Computed values

- La₂ScAlO₆ in R-3, +1.6% biaxial strain parallel to (0001): PBE energy relative to the unstrained cell 6.698 meV/atom, mean in-plane stress, positive in tension 5.463 GPa
- GeSi₂N₄ in P2₁/m, +0.8% biaxial strain parallel to (001): PET-OMAD-S+D3(BJ) (machine-learned potential) energy relative to the unstrained cell 1.716 meV/atom, mean in-plane stress, positive in tension 3.123 GPa
- SiGe5N8 in Pm, -0.8% biaxial strain in the (001) plane: PBEsol energy relative to the unstrained cell 2.056 meV/atom, mean in-plane stress, positive in tension -2.962 GPa
- BaSi in Cmcm, -3% biaxial strain parallel to (001): SevenNet-0 (machine-learned potential) energy relative to the unstrained cell 7.504 meV/atom, mean in-plane stress, positive in tension -1.328 GPa
- BiFe2AlO6 in R3, -1.5% biaxial strain in the (0001) plane: MACE-MPA-0 (machine-learned potential) energy relative to the unstrained cell 4.846 meV/atom, mean in-plane stress, positive in tension -4.444 GPa
- TaWTe₄, freestanding sheet, biaxial in-plane strain ε = +2%: PET-OMat-S (machine-learned potential) energy relative to the unstrained cell 6.723 meV/atom, mean in-plane stress, positive in tension 1.378 N/m
- defect chalcopyrite CdAl2S4 in I-4, -1% biaxial strain in the (110) plane: rev-vdW-DF2 energy relative to the unstrained cell 1.186 meV/atom, mean in-plane stress, positive in tension -0.854 GPa
- Ba₃HfTi₂O₉ in Pmm2, uniaxial strain ε = -0.8% along [010]: PBE energy relative to the unstrained cell 0.685 meV/atom, uniaxial stress, positive in tension -1.856 GPa
- VMoN2 in P-3m1, -2.4% biaxial strain in the (0001) plane: MACE-MPA-0 (machine-learned potential) energy relative to the unstrained cell 21.79 meV/atom, mean in-plane stress, positive in tension -16.07 GPa
- La4ZnAs4O in P-43m, -1.5% biaxial strain in the (001) plane: SevenNet-l3i5+D3(BJ) (machine-learned potential) energy relative to the unstrained cell 4.189 meV/atom, mean in-plane stress, positive in tension -1.863 GPa
- B3 AlSb, +1.6% biaxial strain parallel to (001): PBE (remark: doubtful: it includes the strain energy of another functional's geometry) energy relative to the unstrained cell -1.043 meV/atom
- ordered In₀.₂₅Ga₀.₇₅P₀.₂₅As₀.₇₅ in Pm, uniaxial strain ε = -0.75% along [010]: AM05 energy relative to the unstrained cell 0.425 meV/atom, uniaxial stress, positive in tension -0.771 GPa
- TiSi₂O₆ in C222, +2% biaxial strain parallel to (001): rigid-ion Morse (force field) energy relative to the unstrained cell 4.473 meV/atom, mean in-plane stress, positive in tension 2.297 GPa
- ordered Ge₀.₆₂₅Si₀.₃₇₅ in P3m1, -1.2% biaxial strain parallel to (0001): Tersoff (force field) energy relative to the unstrained cell 3.893 meV/atom, mean in-plane stress, positive in tension -2.447 GPa
- Ti₃NiSi₄ in Pm, -1% biaxial strain parallel to (001): PET-MAD-S 1.6 (machine-learned potential) energy relative to the unstrained cell 1.772 meV/atom, mean in-plane stress, positive in tension -2.034 GPa
- gray As in R-3m, +2.4% uniaxial strain along [1-100]: r2SCAN+rVV10 energy relative to the unstrained cell 3.057 meV/atom, uniaxial stress, positive in tension 1.785 GPa